Formula	Space group	Theory	Result
Na₂Li₂TiO₄	C2/m, #12	r2SCAN+D3(BJ)-ATM	⟨ε_∞⟩ 3.443; static refractive index n(0) averaged over directions 1.855
K₂NaInI₄	P2/m, #10	DFT-PBEsol	ΔH_f -1.29 eV per atom